Computed values

Calculations on Co3 La1 Ni2 [P6/mmm, No. 191] (double counting: fixed, kelvin: 600) with PBEsol+DMFT at 600 K with a fixed double counting, paramagnetic yield an Eg (DMFT, paramagnetic) of 0.0 eV, a DMFT mass renormalization of 2.2, a Sommerfeld parameter γ per f.u. in dynamical mean-field theory (DMFT) of 98.3 mJ/(mol K²), a largest long-lived local moment along one axis in paramagnetic DMFT of 0.8 μ_B and a maximum instantaneous local moment along a single axis (DMFT) of 1.62 μ_B.